Computed values

We ran PET-OMat-S (machine-learned potential) on the (100) surface of B19 TiAu (space group Pmma) (18.4 Å film) and found that its E_surf is 1.42 J m-2.
We ran r2SCAN meta-GGA on the (110) surface plane of LaSc2Ni (space group P4/mmm) (4.6 Å film) and found that its E_surf is 0.96 J m-2.
When the (100) surface plane of TaPd8 (space group I4/mmm) (12.4 Å film) is calculated with HSE06 hybrid DFT (remark: doubtful: it includes the strain energy of another functional's geometry), the E_surf is 1.77 J m-2.
When the (110) surface plane of Cu2ZrS3 (space group C2/m) (10.9 Å film) is calculated with DFT (PBEsol), the E_surf is 0.62 J m-2.
When the (101) surface plane of Ti5GaSb2 (space group I4/mcm) (4.6 Å film) is calculated with PET-OMat-S (machine-learned potential), the E_surf is 1.29 J m-2.
We ran DFT (PBEsol) on the (001) surface plane of Ta5Mo2 (space group C2/m) (21.5 Å film) and found that its E_surf is 3.20 J m-2.
When the (001) surface plane of CrCo4 (space group I4/m) (6.9 Å film) is calculated with MEAM (force field), the E_surf is 1.98 J m-2.
We ran SevenNet-0 (machine-learned potential) on the (11-20) surface plane of MgTi4InN2 (space group P-6m2) (4.6 Å film) and found that its E_surf is 1.58 J m-2.
When the (110) surface of CoPt3Cu2 (space group Pmm2) (6.5 Å film) is calculated with EAM (force field), the E_surf is 2.14 J m-2.
When the (10-10) surface of Ti3Ru2Sn3 (space group P-62m) (12.6 Å film) is calculated with AM05 (remark: doubtful: it includes the strain energy of another functional's geometry), the E_surf is 1.91 J m-2.
When the (010) surface plane of Rb2ZrCl4Br2 (space group C2/m) (14.5 Å film) is calculated with PET-OMAD-S+D3(BJ) (machine-learned potential) (remark: doubtful), the E_surf is 0.24 J m-2.
We ran MACE-MPA-0 (machine-learned potential) on the (110) surface plane of CsCl2 (space group I4/mmm) (10.0 Å film) and found that its E_surf is 0.08 J m-2.
We ran DFT-LDA on the (100) surface plane of Ni7Cu3 (space group C2/m) (12.3 Å film) (remark: doubtful: it includes the strain energy of another functional's geometry) and found that its E_surf is 2.97 J m-2.
We ran HSEsol on the (10-10) surface plane of Y3CuGa2Al3 (space group P-62m) (6.0 Å film) (remark: doubtful: it includes the strain energy of another functional's geometry) and found that its E_surf is 1.59 J m-2.
We ran DFT (PBEsol) on the (010) surface plane of GaAl4PAs4 (space group Cm) (4.0 Å film) and found that its E_surf is 0.68 J m-2.
We ran DFT (PBEsol) on the (010) surface plane of tellurium(IV) oxide (space group Ima2) (13.1 Å film) and found that its E_surf is 0.39 J m-2.
When the (100) surface of BaCaPt (space group P4/nmm) (11.8 Å film) is calculated with r2SCAN+SOC, the E_surf is 0.48 J m-2.
We ran r2SCAN meta-GGA on the (110) surface plane of Zn2OS (space group I-42d) (5.2 Å film) and found that its E_surf is 0.71 J m-2.
We ran BEEF-vdW on the (101) surface plane of PdNiCu4 (space group P4/mmm) (10.2 Å film) (remark: doubtful: it includes the strain energy of another functional's geometry) and found that its E_surf is 1.62 J m-2.
We ran N12 on the (100) surface plane of La2Rh2Au (space group P4/mbm) (7.4 Å film) (remark: doubtful: it includes the strain energy of another functional's geometry) and found that its E_surf is 1.20 J m-2.
When the (100) surface of NaBeP (space group P4/nmm) (5.6 Å film) is calculated with HSE06 hybrid DFT, the E_surf is 0.65 J m-2.
We ran rev-vdW-DF2 on the (100) surface plane of HfZrTa2Si2 (space group I4mm) (7.6 Å film) (remark: doubtful: it includes the strain energy of another functional's geometry) and found that its E_surf is 2.68 J m-2.
We ran r2SCAN+D3(BJ)-ATM on the (010) surface of NbCuSn (space group Pnma) (3.9 Å film) and found that its E_surf is 1.68 J m-2.
When the (10-10) surface plane of C14 Laves phase ScTc2 (space group P63/mmc) (4.5 Å film) is calculated with HSE06 hybrid DFT (remark: doubtful: it includes the strain energy of another functional's geometry), the E_surf is 2.43 J m-2.